compound & space group & system & functional & electronic DOS in a window of about ±0.2 eV centered on the Fermi energy [states/eV per atom] \\
\hline
delta-WN & P-6m2 & (11-20) surface, 10.0 Å film & DFT-PBE & 0.449 \\